Task: estimate the HSEsol result for ordered Ga0.4Al0.6P (space group R3m, no. 160).
Answer: calculated band gap 2.06 eV

Q: What does GGA-PBEsol give for the (11-20) AISe surface (space group R3m, no. 160) (6.5 Å film)?
A: The calculated band gap is 0.66 eV.
As measured, bulk AgInSe2 (chalcopyrite, I-42d) has a band gap of 1.25 eV.

Task: estimate the rMS-RPBEl result for PuOs2Si2 (space group I4/mmm, no. 139).
Answer: calculated band gap 0.00 eV

Q: What does GGA-PBEsol give for the (110) Ca3Zn2Ga surface (space group P4/mmm, no. 123) (7.6 Å film)?
A: The calculated band gap is 0.00 eV.